First-principles data

We ran hybrid DFT (HSE06) on NbOBr$_{2}$ (No. 5) and found that its calculated smallest direct gap is 1.99 eV.
We ran r2SCAN+rVV10 on TlCd2Cl7 (R-3m) and found that its cell volume per atom is 29 A^3/atom.
When GaAs:Be (N_Be = 10^20.1 cm⁻³, T$_{growth}$ = 900 °C, anion share = 0.56) is calculated with HSE (33% exact exchange) defect energies in mass action, the base-10 logarithm of the hole concentration per cm³ is 20.09, the log10 concentration at the solubility limit (at./cm³) is 20.22 and the supersaturation of the dopant is -0.0529 eV.
When Pb$_{3}$Cu$_{2}$Si$_{2}$S$_{8}$ (No. 5) is calculated with hybrid DFT (HSE06), the calculated smallest direct gap is 2.24 eV.